DFT results

Formula & System & Functional & Remark & Log10 of the rate of crossing the barrier in s⁻¹ (from the gas at 1 Torr, per free site, 25 °C) & Log10 of the rate of crossing the barrier in s⁻¹ (from the gas at 1 Torr, per free site, 250 °C) & Log10 of the rate of crossing the barrier in s⁻¹ (from the gas at 1 Torr, per free site, 600 °C) & Log10 of the rate constant of crossing the barrier in s⁻¹ (from the adsorbed state, 25 °C) & Log10 of the rate constant of crossing the barrier in s⁻¹ (from the adsorbed state, 250 °C) & Log10 of the rate constant of crossing the barrier in s⁻¹ (from the adsorbed state, 600 °C) \\
\hline
α-cristobalite SiO2(101) with 4.9 single silanols per nm² & etch step (*NH)SiF2(CH3) + H2O(g) → *NH2 + SiF2(CH3)(OH)(g) (H2O breaking the last Si-N back bond), 1.63 nm² cell & transition-state theory on rev-vdW-DF2//r2SCAN+rVV10 & r2SCAN+rVV10 missed its lab check on barriers & -6.2 & -2.7 & -0.7 & -4.8 & 2.7 & 6.7 \\